formula; case; method; remark; result
amorphous SiO2 with 4.1 OH per nm², carrying the product of O-H* + MoOCl4 → O-MoOCl3* + HCl; H2 adsorbed, 1.45 nm² cell; transition-state theory on r2SCAN+rVV10; "not checked against measurements; one patch of a glass that a learned potential made; the slab has a lower form"; "log10 of the frequency factor for molecular desorption in s⁻¹ at 250 °C 11.3; lg(k_des/s⁻¹), molecular desorption, T = 150 °C 12.1; lg(k_des/s⁻¹), molecular desorption, T = 250 °C 12.0; lg(k_des/s⁻¹), molecular desorption, T = 350 °C 11.8; lg(k_des/s⁻¹), molecular desorption, T = 450 °C 11.7"
bare ruthenium(0001); "H2 adsorbed on a full inhibitor layer of ethanethiol (bound by EtSH → C2H5S* + ½ H2; 6.3 per nm²), in-plane cell area 1.57 nm²"; transition-state theory on r2SCAN+rVV10; this method missed its lab check on layers' densities and losses; "log10 of the frequency factor for molecular desorption in s⁻¹ at 250 °C 11.3; lg(k_des/s⁻¹), molecular desorption, T = 150 °C 11.9; lg(k_des/s⁻¹), molecular desorption, T = 250 °C 11.8; lg(k_des/s⁻¹), molecular desorption, T = 350 °C 11.7; lg(k_des/s⁻¹), molecular desorption, T = 450 °C 11.6"
amorphous HfO₂ surface bearing 6.7 OH groups per nm²; "(cyclopentadienyl)tris(dimethylamido)hafnium adsorbed on a full inhibitor layer of CF3COOH (bound by CF3COOH + OH* → C2O2F3* + H2O; 4.2 per nm²), less one molecule per cell,, in-plane cell area 1.19 nm²"; transition-state theory on r2SCAN+rVV10; "not checked against measurements; one patch of a glass that a learned potential made; with estimated vibrations"; log10 of the frequency factor for molecular desorption in s⁻¹ at 250 °C 19.1
a-Si₃N₄ surface bearing 4.3 NH₂ groups and 4.3 NH groups per nm²; "tricarbonyl(trimethylenemethane)ruthenium adsorbed on a full inhibitor layer of 1,2,4-triazole (bound by triazole + NH2* → C2H2N3* + NH3; 3.4 per nm²), in-plane cell area 1.16 nm²"; transition-state theory on r2SCAN+rVV10; "not checked against measurements; one patch of a glass that a learned potential made; the slab has a lower form; with estimated vibrations"; log10 of the frequency factor for molecular desorption in s⁻¹ at 250 °C 17.6
amorphous Ta₂O₅ surface bearing 4.7 OH groups per nm²; "H2 adsorbed on a full inhibitor layer of (dimethylamino)trimethylsilane (bound by SiMe3(NMe2) + H* → SiC3H9* + C2H7N; 3.9 per nm²), in-plane cell area 1.27 nm²"; transition-state theory on r2SCAN+rVV10; "this method missed its lab check on layers' densities and losses; one patch of a glass that a learned potential made; the slab has a lower form"; "log10 of the frequency factor for molecular desorption in s⁻¹ at 250 °C 12.2; lg(k_des/s⁻¹), molecular desorption, T = 150 °C 12.5; lg(k_des/s⁻¹), molecular desorption, T = 250 °C 12.5; lg(k_des/s⁻¹), molecular desorption, T = 350 °C 12.4; lg(k_des/s⁻¹), molecular desorption, T = 450 °C 12.3"
amorphous MoO₃ with 4.1 OH/nm² (model of the native oxide on Mo); "tetrakis(dimethylamido)hafnium adsorbed on a full inhibitor layer of butanethiol (bound by BuSH + OH* → C4H9S* + H2O; 4.1 per nm²), in-plane cell area 1.46 nm²"; transition-state theory on r2SCAN+rVV10; "not checked against measurements; one patch of a glass that a learned potential made; with estimated vibrations"; log10 of the frequency factor for molecular desorption in s⁻¹ at 250 °C 19.1